First-principles data

| Crystal | Space group | Theory | Result |
|---|---|---|---|
| Cu2FeI4 | I-42m | r2SCAN+U+rVV10 | ΔH_f -0.27 eV atom⁻¹ |
| CsNpWO6 | Imma | r2SCAN meta-GGA | CBM effective mass 1.30 m₀ |
| Hg5CrO6 | C2/c | r2SCAN + spin-orbit coupling | r2SCAN+SOC band gap 1.34 eV |
| BaPdIO6 | C2 | r2SCAN shifted to the HSE06 gap | theoretical onset energy in excess of the band gap E_g 0.11 eV; E_onset (direct absorption, α = 10/μm) 2.50 eV; direct contribution to the absorption coefficient at 589 nm 0.00 per μm; ideal PCE at 0.5 μm absorber thickness (direct transitions only) 10.5 % |